Computed values

hexagonal LuHg2 (P6/mmm)
functional: r2SCAN+rVV10
width of the photon-energy interval showing hyperbolic behaviour: 0.00 eV
C*ab: 7
lightness L*: 79
CIE a*: 2
b*: 7
minimum plasma frequency over polarization directions: 5.50 eV

V2IrB2 (P4/mbm)
functional: r²SCAN
width of the photon-energy interval showing hyperbolic behaviour: 0.00 eV
C*ab: 3
lightness L*: 78
CIE a*: 3
b*: 0.00
minimum plasma frequency over polarization directions: 3.21 eV

rhombohedral Hf4CN3 (R-3m)
functional: r²SCAN
width of the photon-energy interval showing hyperbolic behaviour: 0.00 eV
C*ab: 45
lightness L*: 92
CIE a*: -7
b*: 44
minimum plasma frequency over polarization directions: 6.24 eV

Ba2Sb (I4/mmm)
functional: r²SCAN
width of the photon-energy interval showing hyperbolic behaviour: 0.25 eV
C*ab: 3
lightness L*: 66
CIE a*: -3
b*: 0.00
minimum plasma frequency over polarization directions: 0.54 eV